optB86b-vdW predicts that Cd2ZnS3 [Pmn21] has a calculated widest band gap in the vicinity of the Fermi level of 1.178 eV and a calculated E_LUMO − E_HOMO of 1.178 eV.

PBEsol+DMFT gives the (001) facet of Au2NiLa [Cmcm] (15.0 Å film) a max. long-lived d moment (PM state) of 0.144 μ_B, an instantaneous d-shell moment (maximum over sites) of 0.993 μ_B and a quasiparticle mass enhancement of 1.258.

HSE12 gives the (10-10) facet of Al3Ni2CoZr3 [P-62m] (5.9 Å film) a calculated energy band gap of 0.0 eV.

r²SCAN-L gives a neutral Te vacancy (site 3 of 3) in Cd3SeTe2 [P2] (24-atom cell, from the pure elements) (remark: doubtful: it includes the strain energy of another functional's geometry) a defect formation enthalpy ΔHf of 2.4 eV.

PBEsol gives the point defect v(Li) (q = 0) in MgLiFrTe2 [I-4m2] (25-atom cell) (remark: doubtful: the moment doesn't fit the electron count, so bands are partly filled on this k-mesh) a total spin moment per cell of 0.809 μ_B and a largest atomic spin magnetic moment of 0.073 μ_B.

In experiments on Y4Zr3O12 (R-3), a = 9.735, c = 9.109 Å (δ-phase, rhombohedral, X-ray powder diffraction). HSE06 gives Y4Zr3O12 [R-3] an a of 5.627 angstrom, a length of lattice vector c of 26.73 angstrom, a crystal density of 5.582 g/cm3, a mean NN distance of 2.123 angstrom and a shortest interatomic distance d_min of 2.089 angstrom.

SevenNet-0 (machine-learned potential) predicts that the point defect Na(i) (q = 0) in UNa4O5 [I4/m] (40-atom cell, from the pure elements) has a defect formation enthalpy ΔHf of 0.3 eV.

HISS predicts that the point defect In(Zr) (q = 0) (site 2 of 2) in InZr3 [P6_3/mmc] (32-atom cell) (remark: doubtful: the average over energy may be far from the value at the Fermi level itself, and can even change the other way) has an electronic DOS in a window of about ±0.4 eV centered on the Fermi energy of 0.685 states/eV per atom.